[PBE] In2CTe (R3m), -1% biaxial strain in the (0001) plane: lattice constant a = 3.973 Å, lattice constant c = 22.22 Å, density = 6.058 g/cm³, mean distance to the nearest neighbour = 2.387 Å, shortest distance from In to its first shell of neighbours = 2.201 Å, longest distance from In to its first shell of neighbours = 2.320 Å
[PET-OMat-S (machine-learned potential)] NiSi2 (Fm-3m): formation energy = -0.35 eV per atom [experiment: formation enthalpy -92.9 kJ/mol (298 K)]
[PBE] Cu2CdMnCl6 (R3): largest spin moment on one atom = 4.300 μB
[PBE] MnZn3 (P-6m2) (remark: not the ground state): net magnetic moment = 0.59 μB per atom